* ordered In0.875Al0.125N (P-42m): PET-OMat-S (machine-learned potential) formation energy from the elements -0.13 eV atom⁻¹
* NbW3 (R-3m): PET-OMAD-S (machine-learned potential) formation energy from the elements 0.50 eV atom⁻¹
* ordered InSe0.5S0.5 (Pmn21), +1.6% (001) biaxial strain, out-of-plane dimension fixed: PBE+D3 electron band mass 0.41 m_e
* Pb2ZrSnO6 (P4mm), -0.5% (110) biaxial strain: GGA-PBEsol electron band mass 0.36 m_e
* CdSnO2 (P4/mmm): GGA-PBE calculated density 7.198 g/cc, mean NN distance 2.460 angstrom, a 3.512 angstrom, c 4.921 angstrom, average distance from the Sn site to its 6 nearest neighbors 2.476 angstrom
* Si2GeSn (P-4m2): SCAN formation energy from the elements 0.15 eV atom⁻¹
* GeO2 (C2221), -2% biaxial strain in the (001) plane: GGA-PBE calculated Eg 3.56 eV [observed: unstrained GeO2 (rutile, P42/mnm): band gap = 4.6 eV]
* In3GaTe2Se2 (C2), +2.25% (010) biaxial strain: GGA-PBEsol a 10.77 angstrom, lattice parameter b 8.037 angstrom, c 6.820 angstrom, calculated density 6.007 g/cc, mean NN distance 2.738 angstrom, minimum first-shell distance around Ga 2.455 angstrom
* ordered Ge0.9Si0.1 (R3m), +1% axial strain in the [11-20] direction: Tersoff (force field) V/N 22.5 Å³ per atom
* PrZn5 (P6/mmm): MACE-MPA-0 (machine-learned potential) V/N 17.9 Å³ per atom
* alpha-gallium nitride, +1.5% (0001) biaxial strain: HSE06@PBE calculated Eg 3.00 eV [observed: unstrained GaN (P63mc): band gap = 3.3 eV (0 K, direct)]
* MgSnGe2N4 (Cm), at 20 GPa: LDA calculated minimum direct band gap 1.472 eV
* Cd2ZnSSe2 (Cm): HSE06@PBE (remark: doubtful: the k-mesh, or the interpolation on it, may be too coarse) calculated Eg 1.65 eV
* MnZn2Te3 (Cm), -1.6% axial strain in the [100] direction: GGA-PBE V/N 29.8 Å³ per atom
* TiWO5 (Pm), -2% biaxial strain in the (001) plane: r²SCAN longest Ti–X distance (X = first-shell neighbor) 2.228 angstrom, strain component in the direction normal to (001) 1.710 %
* HgGaSeTe (C2), with the lattice vectors of InGaSeTe: GGA-PBE mean NN distance 2.603 angstrom, d_avg (Hg site to first-shell neighbours) 3.614 angstrom